[HISS] RuFe₂Al₃ (P4/mmm), (110)-oriented surface, 4.1 Å film (remark: doubtful: the cells may be in different spin or electronic states, so their differences needn't come from the stated change): magnetic moment = 0.93 μB/atom
[HSE06] Ca₂Ta₂₅C₂₇ (I4/mmm), middle pair (remark: doubtful: it includes the strain energy of another functional's geometry): interaction energy of the pair (negative for attraction) = 0.555 eV